Computed values

| Compound | Case | Theory | Remark | Ga 1s binding energy shift without final-state effects, relative to the Ga average in the defect-free film [eV] | Initial-state chemical shift of the Ga 1s XPS binding energy from the same atom's defect-free value [eV] |
|---|---|---|---|---|---|
| a-InGaZnO4 (cooling rate 270 K/ps) | Ga atom (bonded to 5 O; 2.71 Å from the defect) at interstitial H (charge +1; as a hydroxyl; nearest metals Ga at 2.5 Å, Zn at 2.5 Å, Ga at 2.7 Å, Ga at 3.4 Å and In at 3.4 Å) | r2SCAN meta-GGA | not checked against measurements; a learned potential made the glass; without the cell's charged background, about 0.2 eV higher per unit of positive charge; with the core hole its sign may differ | 0.13 | 0.41 |